Formula & Symmetry & System & Functional & Volume [Å³/atom] \\
\hline
NaCuHgSnSe$_4$ & I-4, tetragonal & +2.4% biaxial strain in the (110) plane & PBEsol & 27.6 \\
Ca$_2$Sn$_4$SeS$_5$ & Cmmm, orthorhombic & - & rev-vdW-DF2 & 25.4 \\